F-terminated Si(100)-(2×1) (one F per dimer atom), C atom (in C2H5; bonded to 2 H and C, and to Si of the surface) of reacted AlEt3 (split into C4H10AlF (with F from the slab, on F) and C2H5 (on Si)), surface coverage 0.85 nm⁻² / PBEsol ΔSCF on r2SCAN+rVV10 geometries (remark: not checked against measurements; other products may be lower) / binding-energy shift ΔE_B of the C 1s level relative to C with 2 H, C and Al as neighbors in gaseous Et3Al 0.46 eV
OH-terminated bixbyite Y₂O₃(111) with a bridging OH density of 3.1 nm⁻², C atom (in C6H6N; bonded to H and 2 C; C-C 1.39 to 1.40 Å) of the adsorbed product of the step OH* + aniline → NHPh* + H2O, surface coverage 0.52 nm⁻² / r2SCAN ΔSCF on r2SCAN+rVV10 geometries (remark: not checked against measurements; the product may have lower forms) / core-level C 1s binding-energy shift (relative to C bonded to H and 2 C in gaseous aniline, C-C 1.39 to 1.40 Å) -1.48 eV / initial-state part of the C 1s shift (relative to C bonded to H and 2 C in gaseous aniline, C-C 1.39 to 1.40 Å) -0.22 eV / final-state (screening) part of the C 1s shift (relative to C bonded to H and 2 C in gaseous aniline, C-C 1.39 to 1.40 Å) -1.26 eV
bare W(110), C atom (in C8H24N4Ta; bonded to 3 H and N; C-N 1.47 Å; one of 6 alike) of reacted Ta(NMe2)5 (split into C8H24N4Ta (on W) and C2H6N (on W)), coverage 0.88 per nm² / PBEsol ΔSCF on r2SCAN+rVV10 geometries (remark: not checked against measurements; other products may be lower) / C 1s BE shift (adsorbate-free surface WF added, ref. C bonded to 3 H and N in PDMAT gas) -0.46 eV
non-crystalline Al₂O₃ carrying 7.2 OH per nm² of surface, C atom (bonded to H and 2 C) of intact adsorbed 2,2,6,6-tetramethyl-3,5-heptanedione (enol), surface coverage 0.45 nm⁻² / r2SCAN ΔSCF on r2SCAN+rVV10 geometries (remark: not checked against measurements; one small patch, and a learned potential made the glass; the surface is metastable, as it has a lower form) / core-level C 1s binding-energy shift (relative to C bonded to H and 2 C in gaseous Hthd) 0.33 eV / initial-state part of the C 1s shift (relative to C bonded to H and 2 C in gaseous Hthd) 1.03 eV / final-state (screening) part of the C 1s shift (relative to C bonded to H and 2 C in gaseous Hthd) -0.70 eV
clean Ru(0001) surface, C atom (in C7H9; bonded to 3 H and C) of the adsorbed product of the step Ru(EtCp)2 → Ru(EtCp)* + EtCp*, surface coverage 0.99 nm⁻² / PBEsol ΔSCF on r2SCAN+rVV10 geometries (remark: not checked against measurements; the product may have lower forms) / core-level C 1s binding-energy shift (relative to C bonded to 3 H and C in gaseous Ru(EtCp)2, after adding the adsorbate-free surface's work function) -0.24 eV
GaN(0001) surface with 3/4 of the topmost Ga atoms terminated by NH₂ and the remaining 1/4 by NH₃, C atom (in CHO2, which has no bond to the surface; bonded to H and 2 O) of reacted HCOOH (split into CHO2 (with no bond to the surface) and H (on N)), surface coverage 0.95 nm⁻² / r2SCAN ΔSCF on r2SCAN+rVV10 geometries (remark: not checked against measurements; the slab has an unscreened polarization field; other products may be lower; less sure, as electrons probably drifted into a level that the hole pulls down) / C 1s core-electron binding energy shift (ΔCEBE) from C attached to H and 2 O in gaseous HCOOH -4.08 eV / final-state effect on the C 1s BE shift, referenced to C bonded to H and 2 O in the gas-phase HCOOH molecule -1.81 eV
N-incorporated SiO₂ on 4H-SiC(112̄0), C atom (bonded to 1 C at 1.67 Å and 3 Si at 1.93 to 1.94 Å; bonded to the added C; 5.1 Å into the 4H-SiC from the interface) at C on Si's site (charge 0; 3.7 Å into the 4H-SiC from the interface) in a stack / PBEsol ΔSCF on HSE06 geometries (remark: atoms' shifts narrowly missed their lab check; one small model of the interface) / shift in the carbon 1s core-electron binding energy from its mean inside the pristine 4H-SiC 0.71 eV / initial-state part of ΔE_B(C 1s) w.r.t. the mean E_B of interior sites in 4H-SiC with the defect absent 0.84 eV / C 1s CLS, final-state part (ref. mean line inside defect-free 4H-SiC) -0.13 eV
non-crystalline SiO₂ carrying 4.1 OH per nm² of surface, C atom (in C5H13O2Si; bonded to 3 H and O; one of 2 alike) of the adsorbed product of the step O-H* + Si(nPr)(OMe)3 → O-Si(nPr)(OMe)2* + MeOH, surface coverage 0.69 nm⁻² / r2SCAN ΔSCF on r2SCAN+rVV10 geometries (remark: not checked against measurements; one small patch, and a learned potential made the glass; the surface is metastable, as it has a lower form; the product may have lower forms) / core-level C 1s binding-energy shift (relative to C bonded to 3 H and O in gaseous Si(nPr)(OMe)3, a mean over 3 such atoms) 0.36 eV / initial-state part of the C 1s shift (relative to C bonded to 3 H and O in gaseous Si(nPr)(OMe)3, a mean over 3 such atoms) 0.95 eV / final-state (screening) part of the C 1s shift (relative to C bonded to 3 H and O in gaseous Si(nPr)(OMe)3, a mean over 3 such atoms) -0.59 eV
bare monoclinic HfO2(001), C atom (in C5HF6O2; bonded to 3 F and C; C-F 1.34 to 1.35 Å, C-C 1.51 Å) of reacted hexafluoroacetylacetone (enol) (split into C5HF6O2 (on Hf and O) and H (on O)), coverage 0.95 per nm² / PBEsol ΔSCF on r2SCAN+rVV10 geometries (remark: not checked against measurements; the surface is metastable, as it has a lower form; other products may be lower) / C 1s CLS (reference: C in gas-phase Hhfac, bonded to 3 F and C, heavy-neighbour distances 1.34, 1.34, 1.34, 1.52 Å) -2.03 eV
bare h-La₂O₃(0001), C atom (bonded to H and 2 C, and to La of the surface; one of 2 alike) of intact adsorbed aniline, surface coverage 0.83 nm⁻² / HSE06 ΔSCF on r2SCAN+rVV10 geometries (remark: not checked against measurements; a little less sure, as it converged slowly) / core-level C 1s binding-energy shift (relative to C bonded to H and 2 C in gaseous aniline, C-C 1.39 Å, the higher in binding energy of 2 such) -0.29 eV
monoclinic ZrO₂(1̄11) hydroxylated to 4.5 bridged OH groups/nm², C atom (bonded to H, 2 C and Zr; one of 2 alike) of intact adsorbed ZrCp(NMe2)3, surface coverage 0.75 nm⁻² / r2SCAN ΔSCF on r2SCAN+rVV10 geometries (remark: not checked against measurements; partly dissociated, with a bond stretched by over 18%; a bond of the surface opens) / ΔBE(C 1s) vs. gas-phase ZrCp(NMe2)3 C bonded to H, 2 C and Zr -1.54 eV / initial-state part of the C 1s shift (relative to C bonded to H, 2 C and Zr in gaseous ZrCp(NMe2)3) -0.55 eV / final-state (screening) part of the C 1s shift (relative to C bonded to H, 2 C and Zr in gaseous ZrCp(NMe2)3) -0.99 eV
Pt(111), with a quarter layer of O in fcc hollows (2×2), C atom (in C9H9O3Ru; bonded to O and Ru, and to Pt of the surface; C-O 1.17 Å, C-Ru 2.00 Å, C-surface Pt 2.04 Å) of the adsorbed product of the step Ru(dmbd)(CO)3 → C9H9O3Ru* + H* (Ru(dmbd)(CO)3 dissociates at a C-H bond of one of the diene's methyls; dmbd = 2,3-dimethylbutadiene), coverage 0.94 per nm² / RPBE ΔSCF on r2SCAN+rVV10 geometries (remark: not checked against measurements; the program warned about the relaxation's electronic state; the product may have lower forms) / C 1s core-level shift (work function of the adsorbate-free surface added) with respect to C bound to O and Ru in gaseous Ru(dmbd)(CO)₃ -1.11 eV
hydroxyl-covered anatase TiO₂(001) with a terminal OH density of 4.7 × 10¹⁴ cm⁻², C atom (in C6H16N2Ti; bonded to 3 H and C; one of 2 alike) of the adsorbed product of the step O-H* + O-Ti(NEtMe)3* → (O)2Ti(NEtMe)2* + HNEtMe (earlier: Ti(NEtMe)4 binds at O-H and loses NEtMe as HNEtMe), surface coverage 0.78 nm⁻² / PBEsol ΔSCF on r2SCAN+rVV10 geometries (remark: not checked against measurements; the real surface's full reconstruction is left out; the product may have lower forms) / core-level C 1s binding-energy shift (relative to C bonded to 3 H and C in gaseous Ti(NEtMe)4) 0.27 eV
β-Si₃N₄(0001) surface with 6.0 NH₂ and 6.0 NH groups per nm², C atom (in a molecule with no bond to the surface; bonded to 2 H and 2 C) of intact adsorbed Si(nPr)(OMe)3, surface coverage 0.67 nm⁻² / PBEsol ΔSCF on r2SCAN+rVV10 geometries (remark: not checked against measurements) / core-level C 1s binding-energy shift (relative to C bonded to 2 H and 2 C in gaseous Si(nPr)(OMe)3) -0.85 eV
clean Co(0001) surface, C atom (bonded to 2 H, O and C) of intact adsorbed BuOH, surface coverage 1.19 nm⁻² / PBEsol ΔSCF on r2SCAN+rVV10 geometries (remark: not checked against measurements) / core-level C 1s binding-energy shift (relative to C bonded to 2 H, O and C in gaseous BuOH, after adding the adsorbate-free surface's work function) -0.65 eV
clean Cu(111) surface, C atom (bonded to H, 2 C and Sc, and to Cu of the surface) of intact adsorbed ScCp3, surface coverage 1.14 nm⁻² / RPBE ΔSCF on r2SCAN+rVV10 geometries (remark: not checked against measurements; partly dissociated, with a bond stretched by over 18%) / core-level C 1s binding-energy shift (relative to C bonded to H, 2 C and Sc in gaseous ScCp3, after adding the adsorbate-free surface's work function) -0.78 eV